Simulation summary

HfO$_{2}$ (Pca2$_{1}$, orthorhombic), yttrium replacing hafnium (Y$_\text{Hf}$), charge 0, spin 1/2, about C1 symmetry, nucleus: Hf with 7 O at 2.05 to 2.20 Å, 3.18 Å from the atom with the most spin | HSE06 (remark: a lower, rearranged state exists; the defect's images may have set the spin's place; the electron may be partly the host's own; the isotropic part lacks core polarization) | isotropic ¹⁷⁷Hf hyperfine coupling a -7.22 MHz | axial ¹⁷⁷Hf hyperfine coupling b (A∥ = a + 2b) -0.25 MHz
bare Ir(111) substrate, ordered monolayer of the phosphonic acid C18H39O3P (R-PO(OH)2 → RPO3H* + ½ H2, R = octadecyl), 3.93 molecules per nm², 1 per cell | optB88-vdW on rev-vdW-DF2 geometries (remark: this kind of calculation missed its lab check; such changes were mostly too negative; noisy by about 0.05 eV) | change in work function on coating -2.06 eV